Within r²SCAN, trigonal TiMn3Ga2C2 [No. 156] is found to have an electrons per atom (filled shells, Ga 4p) of 2.3, a band centre from the Fermi level (filled shells, Ga 4p) of -3.60 eV, an electrons per atom (filled shells, C 2p) of 3.4 and a band centre from the Fermi level (filled shells, C 2p) of -5.02 eV.

Within r2SCAN+rVV10, trigonal NaAgOsBr6 [No. 163] is found to have a field gradient Vzz (Br) of 39.4 ×10²¹ V/m², a field gradient's asymmetry (Br) of 0.37, a quadrupole coupling size (Br) of 294 MHz and a highest NQR line (Br) of 150 MHz.